Calculations on zinc-blende AlN (at a pressure of 8 GPa) with GGA-PBEsol yield a theoretical energy gap of 3.19 eV. As measured, AlN (zincblende, F-43m) at ambient pressure has a band gap of 5.34 eV.

Calculations on Ca₆Ni₃Pd₂Rh (Immm) with GGA-PBEsol yield a theoretical energy gap of 0.00 eV.

With HSE12, we obtain for ScInAlN₃ (P3m1) (uniaxially strained by -2.25% along [1-100], zero transverse strain) a theoretical energy gap of 3.17 eV.

With r²SCAN, we obtain for Tl2O2ClI (Pmm2) (remark: doubtful: the gap is so narrow that the bands may be crossed or inverted) a theoretical energy gap of 0.11 eV.